rhombohedral MgSc<sub>2</sub>HfSe<sub>6</sub> in No. 146, no spin; r2SCAN+rVV10; formation energy from the elements: -1.7 eV atom⁻¹
hexagonal barium diboride in No. 194; r2SCAN; formation energy from the elements: -0.2 eV atom⁻¹
FeCo2Zn in Fm-3m; PBEsol; formation energy from the elements: 0.0 eV atom⁻¹
trigonal ScCr<sub>6</sub>IrTe<sub>12</sub> in No. 162; r2SCAN; formation energy from the elements: -0.5 eV atom⁻¹
Mg19P2N10Te in P63/mmc; r2SCAN; formation energy from the elements: -0.8 eV atom⁻¹
trigonal Mn<sub>2</sub>IrO<sub>6</sub> in No. 150; r2SCAN+U; formation energy from the elements: -1.5 eV atom⁻¹
tetragonal SrTiInSi<sub>2</sub> in No. 129; r2SCAN; formation energy from the elements: -0.3 eV atom⁻¹
monoclinic PdGeS<sub>3</sub> in No. 12; rev-vdW-DF2; formation energy from the elements: -0.4 eV atom⁻¹
orthorhombic V<sub>2</sub>MoO<sub>7</sub> in No. 69; r2SCAN+U+rVV10; formation energy from the elements: -2.2 eV atom⁻¹
orthorhombic SrTiNb<sub>2</sub>N<sub>5</sub> in No. 71; r2SCAN; formation energy from the elements: -1.3 eV atom⁻¹
triclinic Ca<sub>6</sub>Pd<sub>5</sub>RhF<sub>24</sub> in No. 2; HSE06; formation energy from the elements: -2.7 eV atom⁻¹
orthorhombic Cd<sub>2</sub>Zn<sub>5</sub>Fe<sub>2</sub>S<sub>10</sub> in No. 28; r2SCAN+rVV10; formation energy from the elements: -0.8 eV atom⁻¹
orthorhombic Ag<sub>2</sub>InGe in No. 63; r2SCAN; formation energy from the elements: 0.0 eV atom⁻¹
GeSb2S7 in P-1; r2SCAN+rVV10; formation energy from the elements: -0.2 eV atom⁻¹
trigonal V<sub>2</sub>MnBiPo<sub>2</sub> in No. 164; r2SCAN+rVV10; formation energy from the elements: -0.2 eV atom⁻¹
CF4 in I-42m; r2SCAN+rVV10; formation energy from the elements: -2.0 eV atom⁻¹
cubic magnesium monoxide in No. 223, no spin; r2SCAN+U; formation energy from the elements: -2.8 eV atom⁻¹ [measured: MgO (periclase, Fm-3m): formation enthalpy -601.24 kJ/mol (298.15 K)]
cubic RbBaLuTeO<sub>6</sub> in No. 216; r2SCAN; formation energy from the elements: -2.5 eV atom⁻¹
tetragonal silver thioaluminate in No. 115; r2SCAN; formation energy from the elements: -0.9 eV atom⁻¹
monoclinic WNF in No. 14; r2SCAN; formation energy from the elements: -1.3 eV atom⁻¹
RuRhInSb4 in P-1; r2SCAN+rVV10; formation energy from the elements: -0.3 eV atom⁻¹
monoclinic MnFeSe<sub>2</sub>I in No. 3; r2SCAN+rVV10; formation energy from the elements: -0.6 eV atom⁻¹
tetragonal Hg<sub>2</sub>GeTe<sub>4</sub> in No. 82; r2SCAN+rVV10; formation energy from the elements: -0.1 eV atom⁻¹
K4MnFe3O8 in P-4; HSE06; formation energy from the elements: -1.8 eV atom⁻¹
cubic Mn<sub>3</sub>Be in No. 225; r2SCAN; formation energy from the elements: 0.0 eV atom⁻¹
monoclinic GaHfF<sub>7</sub> in No. 14; r2SCAN; formation energy from the elements: -3.5 eV atom⁻¹
monoclinic AuIrO<sub>4</sub> in No. 14; r2SCAN; formation energy from the elements: -0.4 eV atom⁻¹
rhombohedral Ga<sub>3</sub>ZrO<sub>6</sub> in No. 166; r2SCAN; formation energy from the elements: -2.3 eV atom⁻¹
tetragonal Ca<sub>3</sub>RuO<sub>5</sub> in No. 127; r2SCAN; formation energy from the elements: -2.5 eV atom⁻¹
SrNbO2 in P4/mmm; r2SCAN; formation energy from the elements: -2.5 eV atom⁻¹
Mg2SiO4 in P-421m; r2SCAN; formation energy from the elements: -3.0 eV atom⁻¹ [measured: Mg2SiO4 (forsterite, Pnma): formation enthalpy -2173 kJ/mol (298.15 K)]
triclinic Ag<sub>3</sub>ZrNbS<sub>5</sub> in No. 1; r2SCAN+rVV10; formation energy from the elements: -0.9 eV atom⁻¹